DFT results

Calculations on BaSbO2Cl (Cmcm) with HSE06 yield a formation energy per atom of -2.2 eV atom⁻¹.
Calculations on Ca2ZnNAs (P2_1/m) with WC (remark: doubtful: it includes the strain energy of another functional's geometry) yield a formation energy per atom of -1.1 eV atom⁻¹.
Calculations on BaPd2Au (R-3m) with LDA (remark: doubtful: it includes the strain energy of another functional's geometry) yield a formation energy per atom of -0.5 eV atom⁻¹.
With vdW-DF3-opt1, we obtain for Pt2B (Pnnm) (remark: doubtful: it includes the strain energy of another functional's geometry) a formation energy per atom of -0.2 eV atom⁻¹.